InGaAl2Se6 in R3; HSEsol (remark: doubtful: it includes the strain energy of another functional's geometry); GaAlSe3–InAlSe3 mixing energy (R32 endmembers as reference): 2.746 meV per atom